First-principles data

Crystal; Space group; Case; experiment; Theory; Remark; Result
CdI2-type NiO2; -; -0.8% strain applied along the [1-100] axis; -; r2SCAN+rVV10; doubtful; hole mass (harmonic mean over directions) 3.502 m_e
inverse Heusler Mn2CoGe; -; under uniaxial strain of +3.6% in the [110] direction, other dimensions fixed; -; DFT-r2SCAN; -; calculated band gap 0.00 eV
Sc6CoNi; Pmmm, #47; -2.4% strain applied along the [010] axis; -; DFT-PBEsol; -; "longest distance from Sc to its first shell of neighbours 3.321 Å; mean transverse strain 0.930 %"
trigonal Se; -; +4.5% shear, axes [11-20] and [0001]; unstrained Se (trigonal, P3121): refractive index 3 (middle principal value); rev-vdW-DF2; doubtful: it relaxed to a cell whose proportions differ from the given one's by over 8%; "onset of strong absorption (10 per μm) 1.070 eV; reflectance at 589 nm 56.63 %; refractive index at 589 nm 5.881; extinction coefficient at 589 nm 2.627; refractive index at 193 nm 1.366; extinction coefficient at 193 nm 1.268"